[HSE06] baddeleyite-type hafnium(IV) oxide, H_i-Ta_Hf associate, charge +1, spin 1/2, about C1 symmetry, nucleus: Hf with 7 O at 2.04 to 2.24 Å, 3.41 Å from the atom with the most spin (remark: hardly checked against measurements for such a metal; this charge is never the stable one; the isotropic part lacks core polarization): isotropic hyperfine coupling constant of ¹⁷⁷Hf = 8.69 MHz, ¹⁷⁷Hf anisotropic hyperfine parameter b (A∥ = a + 2b) = -0.21 MHz